Computed values

Calculations on Co3PdNi(11-20) in R3m (7.6 Å slab) with DFT (PBEsol) yield a work function Φ of 4.59 eV.

With hybrid DFT (HSE06), we obtain for Ta3W2Mo3(010) in Immm (6.7 Å slab) a work function Φ of 4.81 eV.

With DFT (PBEsol), we obtain for TaCu2(11-20) in P6/mmm (10.5 Å slab) a work function Φ of 5.10 eV.

With DFT (PBEsol), we obtain for the (100) surface of YFe2Ge2 in I4/mmm (3.9 Å film) a work function Φ of 4.29 eV.

Calculations on WAs(110) in I4_1md (7.1 Å slab) with DFT (r2SCAN) yield a work function Φ of 4.52 eV.

With hybrid DFT (HSE06), we obtain for a (101) film of LaPd4In2 (about 9 Å thick, orientation given in the ordered crystal's axes, with cadmium in place of the outermost indium) a work function Φ of 4.29 eV.

Calculations on the (11-20) surface of InCrO2 in R-3m (6.0 Å film) with DFT (LDA) yield a work function Φ of 4.19 eV.

With HSE12s, we obtain for NbPdSi(010) in Pnma (3.7 Å slab) a work function Φ of 4.43 eV.

Calculations on ZrPdSn(010) in Pnma (4.5 Å slab) with hybrid DFT (HSE06) yield a work function Φ of 4.46 eV.

With DFT (PBEsol), we obtain for a (100) film of SrIr2Si2 (about 8 Å thick, orientation given in the ordered crystal's axes, with cobalt in place of the outermost iridium) a work function Φ of 3.73 eV.

Calculations on Rh8Ni(110) in I4/mmm (5.6 Å slab) with HSE03 yield a work function Φ of 4.92 eV.

With DFT (r2SCAN), we obtain for Pb substituting for In in a sheet of InSbSe3 (1 in 4) (remark: doubtful) a work function Φ of 5.46 eV.